Computed values

bare anatase TiO2(101), surface Ti atom (bonded to 5 O, and to F of the adsorbate; 0.8 Å below the adsorbate-free surface's top heavy atom) beside intact adsorbed BF3, coverage 0.86 per nm² by r²SCAN+rVV10 -> min. Ti-O bond distance 1.84 angstrom, max. Ti-O bond distance 2.00 angstrom, distance from surface Ti to the bonded F atom of the adsorbate 2.03 angstrom